[hybrid DFT (HSE06)] In2PbZrO6 (R3): calculated direct gap Eg,dir = 4.120 eV, median optical transition energy E_med = 8.062 eV
[r2SCAN+rVV10] CaMgPd2Si2 (P-3m1, trigonal): average DOS within approximately ±0.2 eV of the Fermi level = 0.391 states/eV per atom